Simulation summary

## VTiBr6 [P42/m]
r²SCAN+U+rVV10 results
calculated least direct gap: 1.08 eV

## PtScSi [P-62m], compare: structure
RPBE against the same structure results
energy in RPBE above the lower structure in its try's report: 47 meV per atom